NiFeSi2O6 (C2/c) by r2SCAN+U shifted to the HSE06 gap -> long-wavelength limit of the optical refractive index n∞ 1.78, optical permittivity ε_opt 3.18, refractive index at 589 nm 1.81, zero-frequency electronic birefringence Δn(0) 0.034, Δn(589 nm) 0.036, Abbe number (νd) 49
K3WN3 (Cmcm) by r2SCAN shifted to the HSE06 gap -> long-wavelength limit of the optical refractive index n∞ 2.11, optical permittivity ε_opt 4.47, refractive index at 589 nm 2.28, zero-frequency electronic birefringence Δn(0) 0.099, Δn(589 nm) 0.260, optical absorption edge at 1 μm⁻¹ (direct transitions only) 2.61 eV
orthorhombic intermetallic K4Mg2PbSn (Amm2, #38) by r2SCAN shifted to the HSE06 gap -> long-wavelength limit of the optical refractive index n∞ 3.62, optical permittivity ε_opt 13.1, refractive index at 589 nm 2.69, zero-frequency electronic birefringence Δn(0) 0.792, Δn(589 nm) 1.218, optical absorption edge at 1 μm⁻¹ (direct transitions only) 0.64 eV
orthorhombic Cu2FeSiS4 (Pmn21, #31) by r2SCAN shifted to the HSE06 gap -> long-wavelength limit of the optical refractive index n∞ 2.55, optical permittivity ε_opt 6.48, refractive index at 589 nm 2.75, zero-frequency electronic birefringence Δn(0) 0.094, Δn(589 nm) 0.144, optical absorption edge at 1 μm⁻¹ (direct transitions only) 2.61 eV
orthorhombic PoO(SeO3) (Ima2, #46) by r2SCAN shifted to the HSE06 gap with spin–orbit coupling -> long-wavelength limit of the optical refractive index n∞ 2.19, optical permittivity ε_opt 4.79, refractive index at 589 nm 2.30, zero-frequency electronic birefringence Δn(0) 0.154, Δn(589 nm) 0.197, Abbe number (νd) 14
Sr2PbI6 (C2/m) by r2SCAN shifted to the HSE06 gap with spin–orbit coupling -> long-wavelength limit of the optical refractive index n∞ 2.09, optical permittivity ε_opt 4.39, refractive index at 589 nm 2.23, zero-frequency electronic birefringence Δn(0) 0.052, Δn(589 nm) 0.078, Abbe number (νd) 9.5
BiBeF5 (C2/c) by r2SCAN shifted to the HSE06 gap -> long-wavelength limit of the optical refractive index n∞ 1.54, optical permittivity ε_opt 2.38, refractive index at 589 nm 1.56, zero-frequency electronic birefringence Δn(0) 0.070, Δn(589 nm) 0.080, Abbe number (νd) 40
NbS2 (P-6m2) by r2SCAN+rVV10 shifted to the HSE06 gap -> long-wavelength limit of the optical refractive index n∞ 4.20, optical permittivity ε_opt 17.7, refractive index at 589 nm 2.60, zero-frequency electronic birefringence Δn(0) 1.813, Δn(589 nm) 1.357, optical absorption edge at 1 μm⁻¹ (direct transitions only) 0.74 eV
orthorhombic V3OF7 (C2221, #20) by r2SCAN+U shifted to the HSE06 gap -> long-wavelength limit of the optical refractive index n∞ 1.95, optical permittivity ε_opt 3.80, refractive index at 589 nm 2.26, zero-frequency electronic birefringence Δn(0) 0.992, Δn(589 nm) 1.597, optical absorption edge at 1 μm⁻¹ (direct transitions only) 2.72 eV
orthorhombic thallium thorium bromide TlThBr5 (Immm, #71) by r2SCAN+rVV10 shifted to the HSE06 gap -> long-wavelength limit of the optical refractive index n∞ 1.81, optical permittivity ε_opt 3.27, refractive index at 589 nm 1.86, zero-frequency electronic birefringence Δn(0) 0.056, Δn(589 nm) 0.064, Abbe number (νd) 21
LiTeO2Br (P21/m) by r2SCAN+rVV10 shifted to the HSE06 gap -> long-wavelength limit of the optical refractive index n∞ 2.18, optical permittivity ε_opt 4.75, refractive index at 589 nm 2.28, zero-frequency electronic birefringence Δn(0) 0.225, Δn(589 nm) 0.277, Abbe number (νd) 16
PmPdSbO6 (P-31c) by r2SCAN shifted to the HSE06 gap -> long-wavelength limit of the optical refractive index n∞ 2.17, optical permittivity ε_opt 4.71, refractive index at 589 nm 2.26, zero-frequency electronic birefringence Δn(0) 0.129, Δn(589 nm) 0.152, Abbe number (νd) 17
trigonal ordered Mg0.125Cd0.875O (P3m1, #156) by r2SCAN shifted to the HSE06 gap -> long-wavelength limit of the optical refractive index n∞ 2.14, optical permittivity ε_opt 4.59, refractive index at 589 nm 2.22, zero-frequency electronic birefringence Δn(0) 0.022, Δn(589 nm) 0.130, optical absorption edge at 1 μm⁻¹ (direct transitions only) 1.46 eV
orthorhombic strontium nickel uranium selenide SrNiUSe3 (Cmcm, #63) by r2SCAN shifted to the HSE06 gap -> long-wavelength limit of the optical refractive index n∞ 3.22, optical permittivity ε_opt 10.4, refractive index at 589 nm 2.97, zero-frequency electronic birefringence Δn(0) 0.594, Δn(589 nm) 0.383, optical absorption edge at 1 μm⁻¹ (direct transitions only) 1.14 eV
monoclinic barium strontium calcium telluride BaSr2CaTe4 (P2/m, #10) by r2SCAN+rVV10 shifted to the HSE06 gap -> long-wavelength limit of the optical refractive index n∞ 2.36, optical permittivity ε_opt 5.58, refractive index at 589 nm 2.55, zero-frequency electronic birefringence Δn(0) 0.004, Δn(589 nm) 0.009, optical absorption edge at 1 μm⁻¹ (direct transitions only) 2.93 eV
monoclinic potassium lithium plutonium oxide KLi2Pu2O7 (C2/m, #12) by r2SCAN shifted to the HSE06 gap -> long-wavelength limit of the optical refractive index n∞ 2.24, optical permittivity ε_opt 5.03, refractive index at 589 nm 2.56, zero-frequency electronic birefringence Δn(0) 0.140, Δn(589 nm) 0.624, optical absorption edge at 1 μm⁻¹ (direct transitions only) 2.27 eV
monoclinic C7H5CaNO5 (P21/c, #14) by r2SCAN+rVV10 shifted to the HSE06 gap -> long-wavelength limit of the optical refractive index n∞ 1.68, optical permittivity ε_opt 2.81, refractive index at 589 nm 1.71, zero-frequency electronic birefringence Δn(0) 0.147, Δn(589 nm) 0.163, Abbe number (νd) 30
struvite-type RbMgPO4·6H2O by r2SCAN+rVV10 shifted to the HSE06 gap -> long-wavelength limit of the optical refractive index n∞ 1.50, optical permittivity ε_opt 2.24, refractive index at 589 nm 1.51, zero-frequency electronic birefringence Δn(0) 0.004, Δn(589 nm) 0.004, Abbe number (νd) 85
monoclinic Na2CoH2F8 (C2/m, #12) by r2SCAN+U shifted to the HSE06 gap -> long-wavelength limit of the optical refractive index n∞ 1.56, optical permittivity ε_opt 2.43, refractive index at 589 nm 1.59, zero-frequency electronic birefringence Δn(0) 0.043, Δn(589 nm) 0.055, Abbe number (νd) 23
monoclinic Sb2AsP (Cm, #8) by r2SCAN+rVV10 shifted to the HSE06 gap -> long-wavelength limit of the optical refractive index n∞ 4.46, optical permittivity ε_opt 19.9, refractive index at 589 nm 5.06, zero-frequency electronic birefringence Δn(0) 0.433, Δn(589 nm) 1.598, optical absorption edge at 1 μm⁻¹ (direct transitions only) 0.61 eV
orthorhombic Ba4TbSbO8 (Cmmm, #65) by r2SCAN shifted to the HSE06 gap -> long-wavelength limit of the optical refractive index n∞ 1.91, optical permittivity ε_opt 3.66, refractive index at 589 nm 1.95, zero-frequency electronic birefringence Δn(0) 0.036, Δn(589 nm) 0.038, Abbe number (νd) 41
monoclinic RbAmGeS4 (P21, #4) by r2SCAN+rVV10 shifted to the HSE06 gap -> long-wavelength limit of the optical refractive index n∞ 2.19, optical permittivity ε_opt 4.78, refractive index at 589 nm 2.45, zero-frequency electronic birefringence Δn(0) 0.148, Δn(589 nm) 0.358, optical absorption edge at 1 μm⁻¹ (direct transitions only) 2.10 eV
monoclinic potassium actinium uranium sulfide K2Ac2US6 (C2/m, #12) by r2SCAN+rVV10 shifted to the HSE06 gap -> long-wavelength limit of the optical refractive index n∞ 2.00, optical permittivity ε_opt 3.98, refractive index at 589 nm 2.06, zero-frequency electronic birefringence Δn(0) 0.142, Δn(589 nm) 0.166, Abbe number (νd) 22
Cs2VCl4F2 (C2/m) by r2SCAN+U+rVV10 shifted to the HSE06 gap -> long-wavelength limit of the optical refractive index n∞ 1.71, optical permittivity ε_opt 2.93, refractive index at 589 nm 1.75, zero-frequency electronic birefringence Δn(0) 0.075, Δn(589 nm) 0.094, Abbe number (νd) 25